We ran r²SCAN on CoNiAs (Amm2, #38) and found that its energy of formation is -0.10 eV/atom.

We ran r²SCAN on stannite-type CuZn2GaSe4 and found that its static permittivity is 10.4.